Computed values

crystal, space group, case, method, "shortest C–Sb separation, defect charge -2 [angstrom]", off-center displacement of C (charge state -2) [angstrom]
stibnite Sb2S3, "Pnma, #62", "C substituting for S, 4c site, 3-fold coordinated by antimony, average site–Sb distance 2.72 Å", DFT-HSE06, 2.17, 0.41